Within SOGGA, the (1 0 0) face of La2SnO (No. 129) (t_film = 9.4 Å) is found to have an electron work function of 2.63 eV.

The (11-20) face of La3ZnN (No. 167) (t_film = 7.0 Å) was studied in r2SCAN+D3(BJ), where its electron work function equals 2.25 eV.

Within GGA-PBEsol, the (1 0 0) face of TaNbPd (No. 129) (t_film = 8.2 Å) is found to have an electron work function of 4.00 eV.

The (0 0 1) face of SrPd4Si2 (No. 136) (t_film = 5.6 Å) was studied in HSE12s, where its electron work function equals 3.74 eV.

The (0 1 0) face of TiAs2-type HfSb2 (t_film = 3.7 Å) was studied in GGA-PBEsol, where its electron work function equals 4.23 eV.

Within GGA-PBEsol, the (001) surface of Pd8AuSn2 (Immm) (17.9 Å film) is found to have an electron work function of 4.88 eV.

Within r²SCAN, a slab model of the (100) surface of RuRh8 (thickness ≈ 8 Å, indexed as {110} in the underlying cubic cell, Au substituted for the outermost Rh) is found to have an electron work function of 5.17 eV.

The (11-20) face of Au2In2SnBi (No. 160) (t_film = 9.3 Å) was studied in GGA-PBEsol, where its electron work function equals 4.28 eV.